Calculated properties

## Si0.5Ge0.5(100)-(2×1) with one H per dimer atom and 3.3 Cl per nm² substituted for H, recoil ejection of Cl from the surface, T = 0 K, cell area A = 1.22 nm², outward recoil ⊥ surface, outermost Cl bound to 1 surface Si
r2SCAN molecular dynamics results
remark: not checked against measurements
outward kinetic energy left to the Cl once it has escaped (estimated after a recoil of 5.075 eV): 0.13 eV
outward kinetic energy left to the Cl once it has escaped (estimated after a recoil of 6.109 eV): 1.40 eV